r²SCAN gives the (011) surface of Li2W2O7 (P-1) a surface energy of 0.38 J/m².
r²SCAN predicts that the PdAl3F12(1-11) surface (P-1, triclinic) has a surface energy of 0.78 J/m².
r²SCAN+rVV10 gives the (10-11) surface of LiAuSc6I12 (R-3) a surface energy of 0.25 J/m².
r²SCAN gives the Pd2CuB(111) surface (Cmcm, orthorhombic) a surface energy of 1.52 J/m².
r²SCAN+U predicts that the Cu3Al2W2O12(100) surface (Pn-3, cubic) has a surface energy of 1.32 J/m².
r²SCAN+rVV10 gives the C3AsN3F8(20-1) surface (C2/c, monoclinic) a surface energy of 0.15 J/m².
r²SCAN+rVV10 gives the In2Ga3Sb3As2(010) surface (Imm2, orthorhombic) a surface energy of 0.67 J/m².
r²SCAN predicts that the Zn4(NH2)2ClF5(011) surface (Pm, monoclinic) has a surface energy of 0.24 J/m².
r²SCAN+rVV10 predicts that the (001) surface of Zr2S (P4/nmm) has a surface energy of 0.61 J/m².
r²SCAN gives the (013) surface of Nb3WB4 (Amm2) a surface energy of 3.30 J/m².
r²SCAN+rVV10 gives the (331) surface of Ru2TaIn (Fm-3m) a surface energy of 2.98 J/m².
r²SCAN gives the (010) surface of Nb2BC (Cmcm) a surface energy of 2.21 J/m².
r²SCAN gives the lanthanum yttriate(11-20) surface (R-3, rhombohedral) a surface energy of 1.04 J/m².
r²SCAN+rVV10 gives the gallium oxide hydroxide(01-12) surface (R3m, rhombohedral) (remark: may be polar) a surface energy of 1.17 J/m².
r²SCAN gives the (01-18) surface of Zr4W3Mo3Re2 (R-3m) a surface energy of 3.03 J/m².
r²SCAN+rVV10 predicts that the LiVO2(OH)2(11-1) surface (C2/c, monoclinic) has a surface energy of 0.51 J/m².